DFT results

r2SCAN meta-GGA predicts that Rh on Si's site in diamond cubic Si (space group Fd-3m) (charge +1) has an off-center displacement of Rh of 0.00 Å. r2SCAN meta-GGA gives a Rh-for-C substitution in 4H-SiC (polytype 4H, cubic (k) C lattice site, charge state q = +1) an off-center displacement of Rh of 0.46 Å.